DFT results

1. bare TiN(100) surface, Ti atom (bonded to 4 Cl, and to N of the surface) of intact adsorbed TiCl4, adsorbate coverage of 0.86 per nm²: RPBE ΔSCF on r2SCAN+rVV10 geometries (remark: its lab check passed, but had no case like this; less sure for a transition metal in a compound) Ti 2p3/2 core-level shift with respect to the substrate line 0.07 eV
2. clean (001) face of TiSi2 in the C54 structure, surface Ti atom (bonded to 7 Si, and to C of the adsorbate; 0.1 Å above the adsorbate-free surface's top heavy atom) beside intact adsorbed AlMe3, adsorbate coverage of 0.64 per nm²: PBEsol ΔSCF on r2SCAN+rVV10 geometries (remark: its lab check passed, but had no case like this; the thin slab distorts; the surface is metastable, as it has a lower form; a bond of the surface opens) Ti 2p3/2 core-level shift with respect to the substrate line 0.67 eV